{"compound": "CsRb2Ir3Se6", "space_group": "Cm, No. 8", "system": "on the lattice of CsRb2Ir3S6", "method": "r2SCAN", "lowest optical-branch frequency at the BZ center (negative for an imaginary mode) [1/cm]": 72.59}
{"compound": "RbTlCuAuI4", "space_group": "C2, No. 5", "system": "+1% uniaxial strain along [100]", "method": "r2SCAN", "lowest optical-branch frequency at the BZ center (negative for an imaginary mode) [1/cm]": 19.20}
{"compound": "GaBAs2", "space_group": "P3m1", "system": "+1.2% biaxial strain in the (0001) plane", "method": "PBEsol", "lowest optical-branch frequency at the BZ center (negative for an imaginary mode) [1/cm]": 75.26, "orientation-averaged phonon thermal conductivity at 300 K [W/mK]": 39.29, "basal-plane (⊥ c) lattice thermal conductivity at T = 300 K [W/mK]": 42.06, "lattice thermal conductivity parallel to c (300 K) [W/mK]": 33.74, "isotopically pure lattice thermal conductivity κ_pure at 300 K, averaged over x, y and z [W/mK]": 40.33}
{"compound": "manganese aluminum germanide", "space_group": "I4mm, No. 107", "method": "PBEsol", "lowest optical-branch frequency at the BZ center (negative for an imaginary mode) [1/cm]": 230.3}
{"compound": "Mg2Y2AgAu3", "space_group": "I4mm", "method": "PET-MAD-S 1.6 (machine-learned potential)", "lowest optical-branch frequency at the BZ center (negative for an imaginary mode) [1/cm]": 29.00}
{"compound": "YPt3Ga4", "space_group": "P4/mmm", "method": "PBEsol", "lowest optical-branch frequency at the BZ center (negative for an imaginary mode) [1/cm]": 58.61}
{"compound": "CdBr2", "space_group": "P3m1", "method": "LDA", "lowest optical-branch frequency at the BZ center (negative for an imaginary mode) [1/cm]": 23.00}
{"compound": "Mg2Ta2O7", "space_group": "C2/m, No. 12", "method": "PBEsol", "lowest optical-branch frequency at the BZ center (negative for an imaginary mode) [1/cm]": 29.41, "average ε∞": 3.547, "orientationally averaged refractive index in the long-wavelength limit": 1.883}
{"compound": "2H-WSe2", "space_group": "P63/mmc", "method": "GFN1-xTB (tight binding)", "remark": "doubtful: it relaxed to a cell whose proportions differ from the given one's by over 8%", "lowest optical-branch frequency at the BZ center (negative for an imaginary mode) [1/cm]": 23.71}
{"compound": "ZnGa4P4S", "space_group": "R3m, No. 160", "system": "+1.5% biaxial strain in the (11-20) plane, other dimensions held", "method": "PBEsol", "lowest optical-branch frequency at the BZ center (negative for an imaginary mode) [1/cm]": 54.97, "average ε∞": 9.901, "orientationally averaged refractive index in the long-wavelength limit": 3.147}
{"compound": "orthorhombic perovskite potassium niobium oxide", "system": "-1.6% biaxial strain in the (010) plane", "method": "r2SCAN", "lowest optical-branch frequency at the BZ center (negative for an imaginary mode) [1/cm]": 160.3, "average ε∞": 4.913, "orientationally averaged refractive index in the long-wavelength limit": 2.217, "measured": "unstrained KNbO3 (Amm2): electronic permittivity 4.69, refractive index 2.3"}
{"compound": "BaCaNi", "space_group": "P21/m, No. 11", "system": "-1% uniaxial strain along [100]", "method": "r2SCAN", "lowest optical-branch frequency at the BZ center (negative for an imaginary mode) [1/cm]": 46.15}
{"compound": "InGa3P3As", "space_group": "R3m, No. 160", "system": "-0.5% biaxial strain in the (0001) plane", "method": "HSE06", "lowest optical-branch frequency at the BZ center (negative for an imaginary mode) [1/cm]": 47.79}
{"compound": "LuWO4", "space_group": "P2/c", "system": "at 15 GPa", "method": "PBEsol", "lowest optical-branch frequency at the BZ center (negative for an imaginary mode) [1/cm]": 105.6}
{"compound": "rhombohedral antimony tritelluride", "system": "+1.6% uniaxial strain along [1-100], other dimensions held", "method": "LDA", "lowest optical-branch frequency at the BZ center (negative for an imaginary mode) [1/cm]": 50.22}
{"compound": "Ga3AlN2As2", "space_group": "P3m1, No. 156", "method": "PBEsol", "lowest optical-branch frequency at the BZ center (negative for an imaginary mode) [1/cm]": 46.65}
{"compound": "V2RuNiSn2", "space_group": "I-42d", "method": "MACE-MPA-0 (machine-learned potential)", "lowest optical-branch frequency at the BZ center (negative for an imaginary mode) [1/cm]": 79.37}
{"compound": "TaVCN", "space_group": "Imm2, No. 44", "method": "PBEsol", "lowest optical-branch frequency at the BZ center (negative for an imaginary mode) [1/cm]": 185.8, "electron-phonon coupling strength λ": 0.635, "conduction-electron mean free path at 300 K [nm]": 2.645}
{"compound": "GeRu2O6", "space_group": "P-31m, No. 162", "method": "r2SCAN", "lowest optical-branch frequency at the BZ center (negative for an imaginary mode) [1/cm]": 94.53}
{"compound": "AlB4N5", "space_group": "R3m, No. 160", "system": "-0.5% biaxial strain in the (0001) plane", "method": "PBEsol", "lowest optical-branch frequency at the BZ center (negative for an imaginary mode) [1/cm]": 172.5, "orientation-averaged phonon thermal conductivity at 300 K [W/mK]": 218.3, "basal-plane (⊥ c) lattice thermal conductivity at T = 300 K [W/mK]": 287.5, "isotopically pure lattice thermal conductivity κ_pure at 300 K, averaged over x, y and z [W/mK]": 266.1}
{"compound": "BaMgGa3", "space_group": "I-4m2, No. 119", "method": "MACE-MPA-0 (machine-learned potential)", "lowest optical-branch frequency at the BZ center (negative for an imaginary mode) [1/cm]": 63.43}
{"compound": "ZnAsP", "space_group": "I212121, No. 24", "method": "LDA", "lowest optical-branch frequency at the BZ center (negative for an imaginary mode) [1/cm]": 79.42}
{"compound": "CaAuSi3", "space_group": "I4mm, No. 107", "method": "PET-MAD-S 1.6 (machine-learned potential)", "lowest optical-branch frequency at the BZ center (negative for an imaginary mode) [1/cm]": 102.7}
{"compound": "YIrCoSi2", "space_group": "I-4m2, No. 119", "method": "HSE06", "lowest optical-branch frequency at the BZ center (negative for an imaginary mode) [1/cm]": 146.8}
{"compound": "La2CoSi", "space_group": "R3m, No. 160", "method": "HSE06", "lowest optical-branch frequency at the BZ center (negative for an imaginary mode) [1/cm]": 76.12}
{"compound": "CrB-type YSi", "space_group": "Cmcm", "system": "-1.5% uniaxial strain along [010]", "method": "PBEsol", "lowest optical-branch frequency at the BZ center (negative for an imaginary mode) [1/cm]": 153.9}
{"compound": "Cd2Zn2S3Se", "space_group": "Cmm2, No. 35", "method": "r2SCAN", "lowest optical-branch frequency at the BZ center (negative for an imaginary mode) [1/cm]": 53.45, "average ε∞": 5.750, "orientationally averaged refractive index in the long-wavelength limit": 2.398}
{"compound": "TiNbRu3Al", "space_group": "Amm2, No. 38", "method": "PET-MAD-S 1.6 (machine-learned potential)", "lowest optical-branch frequency at the BZ center (negative for an imaginary mode) [1/cm]": 124.7}
{"compound": "Rb4NbO4", "space_group": "C2/m, No. 12", "method": "r2SCAN", "lowest optical-branch frequency at the BZ center (negative for an imaginary mode) [1/cm]": -192.3}
{"compound": "Hg3ZnSe2Te2", "space_group": "Pmm2", "method": "r2SCAN", "lowest optical-branch frequency at the BZ center (negative for an imaginary mode) [1/cm]": 16.10, "orientation-averaged phonon thermal conductivity at 300 K [W/mK]": 0.487, "isotopically pure lattice thermal conductivity κ_pure at 300 K, averaged over x, y and z [W/mK]": 0.488}
{"compound": "MoCo3Si4", "space_group": "R3, No. 146", "method": "HSE06", "lowest optical-branch frequency at the BZ center (negative for an imaginary mode) [1/cm]": 173.0}
{"compound": "MgY2Te4", "space_group": "R-3m, No. 166", "system": "on the lattice of MgBi2Te4", "method": "PET-MAD-S 1.6+D3(BJ) (machine-learned potential)", "lowest optical-branch frequency at the BZ center (negative for an imaginary mode) [1/cm]": 32.16}